First-principles data

Q: What does r²SCAN+U give for TiHfMnO₆ (space group P4₂nm)?
A: The separation of the two highest valence bands in the VBM spin channel is 0.28 eV.